{"formula": "(1 0 0)-oriented tetragonal ordered In0.2Ga0.8P surface", "sg": "I-4m2", "case": "thickness t = 7.8 Å", "xc": "r2SCAN", "computed Eg [eV]": 1.4}
{"formula": "(10-10)-oriented hexagonal Y3CoAl3Sn2 surface", "sg": "P-62m", "case": "thickness t = 6.2 Å", "xc": "LDA", "computed Eg [eV]": 0.0}
{"formula": "monoclinic InSbSTe2", "sg": "Pm", "case": "freestanding sheet, layer count 2", "xc": "MS-PBEl", "computed Eg [eV]": 0.2}
{"formula": "(10-11)-oriented rhombohedral Zr3O2 surface", "sg": "R-3c", "case": "thickness t = 11.5 Å", "xc": "r2SCAN+D3(BJ)", "computed Eg [eV]": 0.0}
{"formula": "(0 1 0)-oriented orthorhombic ordered Ta0.5Nb0.5W3 surface", "sg": "Imm2", "case": "thickness t = 11.2 Å", "xc": "PBEsol", "computed Eg [eV]": 0.0}
{"formula": "MnCuGa", "case": "thin film exposing the (11-20) face, about 8 Å thick, with lithium in place of the outermost copper", "xc": "HSE06", "computed Eg [eV]": 0.0}
{"formula": "tetragonal VSiTe", "sg": "P4/nmm", "xc": "rMS-RPBEl", "computed Eg [eV]": 0.0}
{"formula": "KBaHgSb", "sg": "F-43m", "xc": "PBEsol", "computed Eg [eV]": 0.8}
{"formula": "rhombohedral Pb2Cd2SnSe5", "sg": "R-3m", "xc": "HSEsol", "computed Eg [eV]": 0.8}
{"formula": "(0001)-oriented rhombohedral Pd3AuBi6Sb2 surface", "sg": "R-3", "case": "thickness t = 11.9 Å", "xc": "HSE06", "computed Eg [eV]": 0.0}
{"formula": "(1 0 0)-oriented orthorhombic InMnF3 surface", "sg": "Ama2", "case": "thickness t = 8.1 Å", "xc": "HSEsol", "remark": "not the ground state", "computed Eg [eV]": 3.7}
{"formula": "orthorhombic vanadium monosulfide (VS)", "sg": "Pnma", "case": "(1 1 0) surface, thickness t = 8.3 Å", "xc": "HSE06", "computed Eg [eV]": 0.0}
{"formula": "Au5Cu", "case": "(010) film, about 8 Å thick ({11-20} on the underlying hexagonal axes)", "xc": "HSE06", "computed Eg [eV]": 0.0}
{"formula": "monoclinic BaCaZnNSb", "sg": "P2_1/m", "xc": "HSE06", "computed Eg [eV]": 1.0}
{"formula": "Ir3Rh", "case": "thin film exposing the (0001) face, about 11 Å thick, with zinc in place of the outermost iridium", "xc": "HSE06", "computed Eg [eV]": 0.0}
{"formula": "(0 0 1)-oriented orthorhombic Sc3Rh surface", "sg": "Pnma", "case": "thickness t = 9.0 Å", "observed": "bulk Sc3Rh (phase not stated): band gap = 0 eV (a metal, no gap)", "xc": "r2SCAN", "computed Eg [eV]": 0.0}